First-principles data

Crystal  Case  Method  Remark  Result
F-terminated m-HfO2(-111) (18.3 F nm⁻²)  C atom (bonded to H and 2 C; one of 3 alike) of intact adsorbed MgCp2, coverage 0.76 per nm²  HSE06 ΔSCF on r²SCAN+rVV10 geometries  not checked against measurements; the surface is metastable, as it has a lower form; partly dissociated, with a bond stretched by over 18%; a bond of the surface opens; less sure, as electrons probably drifted into a level that the hole pulls down  core-level C 1s binding-energy shift (relative to C bonded to H, 2 C and Mg in gaseous MgCp2) 1.18 eV
p(2×2) asymmetric-dimer phase of clean Si0.5Ge0.5(100)  C atom (bonded to 3 F and C; one of 2 alike) of intact adsorbed hexafluoroacetylacetone (enol), coverage 0.82 per nm²  HSE06 ΔSCF on r²SCAN+rVV10 geometries  not checked against measurements; one random arrangement of the alloy; less sure, as electrons probably drifted into a level that the hole pulls down  core-level C 1s binding-energy shift (relative to C bonded to 3 F and C in gaseous Hhfac, a mean over 2 such atoms) -2.14 eV
Si(100)-(2×1), with one OH and one H on each dimer, and every OH on the same side of the row  C atom (in C4H12O4Ti; bonded to 3 H and O; C-O 1.40 Å; one of 3 alike) of reacted Ti(OMe)4 (turned into C4H13O5Ti (with OH from the slab, on Si)), coverage 0.85 per nm²  PBEsol ΔSCF on r²SCAN+rVV10 geometries  not checked against measurements; the surface is metastable, as it has a lower form; other products may be lower  core-level C 1s binding-energy shift (relative to C bonded to 3 H and O in gaseous Ti(OMe)4) -0.62 eV
clean Cu(111)  C atom (in C8H13Pt; bonded to 3 H and C) of the adsorbed product of the step Pt(MeCp)Me3 → Pt(MeCp)Me2* + Me*, coverage 1.14 per nm²  r²SCAN ΔSCF on r²SCAN+rVV10 geometries  not checked against measurements; the product may have lower forms; the hole is probably overscreened in this small cell; a charge-transfer final state, so the main line may lie higher  core-level C 1s binding-energy shift (relative to C bonded to 3 H and C in gaseous Pt(MeCp)Me3, after adding the adsorbate-free surface's work function) -0.36 eV; final-state (screening) part of the C 1s shift (relative to C bonded to 3 H and C in gaseous Pt(MeCp)Me3, after adding the adsorbate-free surface's work function) -1.58 eV
Ir(111) slab with a p(2×2) array of O adatoms in threefold fcc positions (¼ monolayer)  C atom (bonded to 3 H and Si; one of 3 alike) of intact adsorbed SiMe3F, coverage 0.98 per nm²  PBEsol ΔSCF on r²SCAN+rVV10 geometries  not checked against measurements; the hole is probably overscreened in this small cell  core-level C 1s binding-energy shift (relative to C bonded to 3 H and Si in gaseous SiMe3F, after adding the adsorbate-free surface's work function) -0.52 eV
clean MgO(100) slab  C atom (bonded to 2 H, C and Ga; one of 3 alike) of intact adsorbed GaEt3, coverage 0.71 per nm²  r²SCAN ΔSCF on r²SCAN+rVV10 geometries  not checked against measurements  core-level C 1s binding-energy shift (relative to C bonded to 2 H, C and Ga in gaseous GaEt3) -1.49 eV; initial-state part of the C 1s shift (relative to C bonded to 2 H, C and Ga in gaseous GaEt3) -0.49 eV; final-state (screening) part of the C 1s shift (relative to C bonded to 2 H, C and Ga in gaseous GaEt3) -1.00 eV
amorphous InGaZnO4 bearing 6.9 OH groups per square nanometer  C atom (in C6H17HfN2O; bonded to 3 H and N; C-N 1.47 Å) of the adsorbed product of the step O-Hf(NEtMe)3* + H2O → O-Hf(NEtMe)2(OH)* + HNEtMe (earlier: Hf(NEtMe)4 binds at O-H and loses NEtMe as HNEtMe), coverage 0.86 per nm²  r²SCAN ΔSCF on r²SCAN+rVV10 geometries  not checked against measurements; one small patch, and a learned potential made the glass; the surface is metastable, as it has a lower form; the product may have lower forms  core-level C 1s binding-energy shift (relative to C bonded to 3 H and N in gaseous Hf(NEtMe)4, a mean over 4 such atoms) -0.79 eV; initial-state part of the C 1s shift (relative to C bonded to 3 H and N in gaseous Hf(NEtMe)4, a mean over 4 such atoms) 0.06 eV; final-state (screening) part of the C 1s shift (relative to C bonded to 3 H and N in gaseous Hf(NEtMe)4, a mean over 4 such atoms) -0.85 eV
SiO2 on the polar faces of 4H-SiC  C atom (bonded to 3 Si at 1.79 to 1.80 Å; 2.3 Å from the defect's centre; 1.0 Å into the 4H-SiC from the interface at the Si face (0001) of 4H-SiC) at a Si vacancy with added 3 H (charge -1; 3.4 Å into the 4H-SiC from the interface at the Si face (0001) of 4H-SiC) in a stack  HSE06 ΔSCF  atoms' shifts narrowly missed their lab check; one small model of the interface  core-level C 1s binding-energy shift (relative to the mean line inside the 4H-SiC without the defect) -1.90 eV